Within DFT-r2SCAN, Pt3Ga7 in Im-3m (r2SCAN structure) is found to have a mean Fermi velocity v_F of 8.91 ×10⁵ m/s. B5Cu3Pt9 in P-62m (r2SCAN structure) was studied in DFT-PBEsol, where its mean Fermi velocity v_F equals 4.61 ×10⁵ m/s. Within LAK, B4LuNi in Pbam (r2SCAN structure, axes c < a < b) is found to have a mean Fermi velocity v_F of 4.01 ×10⁵ m/s. Within DFT-PBEsol, Bi3Ni in Pnma (r2SCAN structure, axes b < a < c) (remark: without dispersion, so weakly bound layers or chains may lie too far apart) is found to have a mean Fermi velocity v_F of 4.53 ×10⁵ m/s.